Simulation summary

[r2SCAN] paratellurite (tellurium dioxide), vanadium-for-Te substitution: V local moment for q = -3 (PAW sphere) = 1.81 Bohr magnetons